Calculations on InSbSe2Te in R3m with PET-OMat-S+D3(BJ) (machine-learned potential) yield a V/N of 27.2 Å³/atom.

Calculations on Pd2BiAs in P-6m2 with PET-OMAD-S (machine-learned potential) yield a V/N of 19.6 Å³/atom.